First-principles data

At the PBE level, CoSiV (F-43m) shows an average electron effective mass of 0.36 m_0. At the r2SCAN level, pyrochlore AgO3Ta (-2.4% equibiaxial strain in (110)) shows an average electron effective mass of 0.45 m_0. At the PBEsol level, Y2OSe2 (Pnma) shows an average electron effective mass of 0.42 m_0. According to r2SCAN+rVV10, Ca2ZrTiO6 (Amm2) has an average electron effective mass of 1.09 m_0.